compound  case  method  remark  transition-state energy relative to the gas-phase reactant [eV]
the reaction HCOOH* → HCOO* + H* on Ru(0001) precovered with 9.8 CO per nm²  1.02 nm² cell  rev-vdW-DF2  this method missed its lab check on clean surfaces' barriers; any barrier to entering the layer is left out  -0.40
the reaction CH3CHCH2* → CH2CHCH2* + H* on Al/Ni-terminated NiAl(110)  -  RPBE//rev-vdW-DF2  -  1.49